bare monoclinic-phase HfO₂ (001) substrate, Si atom (bonded to 4 O, and to O of the surface) of intact adsorbed Si(OEt)4, areal coverage of 0.95 per square nanometer
functional: PBEsol ΔSCF on r2SCAN+rVV10 geometries
remark: not checked against measurements; the surface is metastable, as it has a lower form; partly dissociated, with a bond stretched by over 18%; at best metastable, as a reacted form is lower
core-level Si 2p3/2 binding-energy shift (relative to Si bonded to 4 O in gaseous Si(OEt)4): 0.51 eV

hydroxylated wurtzite ZnO(10-10), with 3.0 terminal OH, 3.0 bridging OH and 3.0 H2O per nm², Si atom (in Cl5Si2; bonded to 3 Cl and Si) of the adsorbed product of the step O-H* + Si2Cl6 → O-Si(SiCl3)Cl2* + HCl (SiCl3 = trichlorosilyl), coverage 0.75 per nm²
functional: HSE06 ΔSCF on r2SCAN+rVV10 geometries
remark: not checked against measurements; the product may have lower forms
ΔBE(Si 2p3/2) vs. Si bonded to 3 Cl and Si in Si₂Cl₆(g): -1.40 eV